Calculated properties

crystal; symmetry; system; theory; remark; result
Th2CuAgAs2O2; P-4m2, tetragonal; -; OFR2; -; near-Fermi-level density of states (DOS, window half-width ≈ 0.4 eV) 0.038 states/eV per atom
SrSb2; P2_1/m, monoclinic; -; r2SCAN; -; near-Fermi-level density of states (DOS, window half-width ≈ 0.4 eV) 0.232 states/eV per atom
ordered Hf0.5Zr0.5Ge2; C2/m, monoclinic; 2 + 2 superlattice; PBEsol; -; near-Fermi-level density of states (DOS, window half-width ≈ 0.4 eV) 0.296 states/eV per atom
ZrPdPtSi2; I-4m2, tetragonal; -; PBEsol; -; near-Fermi-level density of states (DOS, window half-width ≈ 0.4 eV) 0.537 states/eV per atom
Ca2Mn2SbAsH2; P2_1/m, monoclinic; 2 + 2 superlattice; SCAN+rVV10; "not the ground state; doubtful: the cells may be in different spin or electronic states, so their differences needn't come from the stated change"; "near-Fermi-level density of states (DOS, window half-width ≈ 0.4 eV) 0.482 states/eV per atom; degree of spin polarisation around E_F 1.71 %; largest atomic spin magnetic moment 3.253 μB"
ZnGeP2; R3m, rhombohedral; -; r2SCAN+D3(BJ); -; near-Fermi-level density of states (DOS, window half-width ≈ 0.4 eV) 0.108 states/eV per atom
ordered Zr0.5Ti0.5Ge2; F222, orthorhombic; 1 + 1 superlattice; PBEsol; -; near-Fermi-level density of states (DOS, window half-width ≈ 0.4 eV) 0.366 states/eV per atom
ordered Hf0.5Zr0.5B2; P6/mmm, hexagonal; 1 + 1 superlattice; MS2; -; near-Fermi-level density of states (DOS, window half-width ≈ 0.4 eV) 0.100 states/eV per atom
Co3Ni3Cu2; Pmm2, orthorhombic; 1 + 1 superlattice; r2SCAN; -; "near-Fermi-level density of states (DOS, window half-width ≈ 0.4 eV) 0.905 states/eV per atom; degree of spin polarisation around E_F -66.94 %; largest atomic spin magnetic moment 1.953 μB"
HfCuGa; P6_3/mmc, hexagonal; -; PBEsol; -; near-Fermi-level density of states (DOS, window half-width ≈ 0.4 eV) 0.624 states/eV per atom
Ta5V5Cu2; Pmmm, orthorhombic; 1 + 1 superlattice; r2SCAN+SOC; -; near-Fermi-level density of states (DOS, window half-width ≈ 0.4 eV) 1.183 states/eV per atom
TiCr2; Fd-3m, cubic; -; HSE06; -; "near-Fermi-level density of states (DOS, window half-width ≈ 0.4 eV) 0.377 states/eV per atom; VRH shear modulus G 83.58 GPa; VRH-averaged elastic modulus E 223.7 GPa; elastic tensor component C11 315.4 GPa; elastic tensor component C12 188.1 GPa; elastic tensor component C44 100.3 GPa"
InSn; P4/mmm; 1 + 1 superlattice; PBEsol; -; near-Fermi-level density of states (DOS, window half-width ≈ 0.4 eV) 0.501 states/eV per atom
1T-NbS2; -; -; vdW-DF; -; near-Fermi-level density of states (DOS, window half-width ≈ 0.4 eV) 0.544 states/eV per atom
Mg4Y6AlZn; P2/m; 1 + 1 superlattice; HSE06; -; near-Fermi-level density of states (DOS, window half-width ≈ 0.4 eV) 0.696 states/eV per atom
TaTiW2; P4/mmm, tetragonal; 1 + 1 superlattice; TM; -; near-Fermi-level density of states (DOS, window half-width ≈ 0.4 eV) 1.171 states/eV per atom
AgSbTe; Pnma, orthorhombic; -; LDA; -; near-Fermi-level density of states (DOS, window half-width ≈ 0.4 eV) 0.154 states/eV per atom
YPd2SiP; I4mm, tetragonal; -; BLYP; -; near-Fermi-level density of states (DOS, window half-width ≈ 0.4 eV) 0.369 states/eV per atom